Crystal; System; Functional; Remark; Binding energy of the Co 2p3/2 photoemission line (zero at the Fermi level, calibrated using one measured line) [eV]
pristine Co(0001); "surface Co atom (bonded to 9 Co, and to C of the adsorbate; level with the adsorbate-free surface's top heavy atom; one of 2 alike) beside intact adsorbed C2H4, surface concentration Γ = 1.19 nm⁻²"; RPBE ΔSCF on r2SCAN+rVV10 geometries; "its calibration, in a metal, may not carry over; about the mean of a spin-split line"; 778.15